TiAl2 in I41/amd, Ag substituting for Al (next to 8 Al and 4 Ti), 1 in 16 by DFT-PBEsol => near-Fermi-level density of states (DOS, window half-width ≈ 0.4 eV) 0.474 states/eV per atom